First-principles data

| compound | symmetry | system | method | result | experimental value |
|---|---|---|---|---|---|
| intermetallic PtPd4 | R-3m | - | PBEsol | density of electronic states g(E) within roughly 0.2 eV on either side of the Fermi level 1.999 states/eV per atom | - |
| intermetallic Re2Co4TlGa | R-3m | on the lattice of Mn2Co4TlGa | PBEsol | density of electronic states g(E) within roughly 0.2 eV on either side of the Fermi level 1.219 states/eV per atom; DOS spin polarization near EF -11.35 %; largest local magnetic moment (spin contribution) 1.042 Bohr magnetons | - |
| VHfS2Se2 | - | two-dimensional crystal | LDA | density of electronic states g(E) within roughly 0.2 eV on either side of the Fermi level 0.570 states/eV per atom; DOS spin polarization near EF 75.28 %; largest local magnetic moment (spin contribution) 0.983 Bohr magnetons | - |
| sodium ferrite (NaFeO2) | C2/m | - | LDA+U | largest local magnetic moment (spin contribution) 4.146 Bohr magnetons | NaFeO2 (β, Pna21): ordered moment = 4.2 μB (for Fe, 290 K) |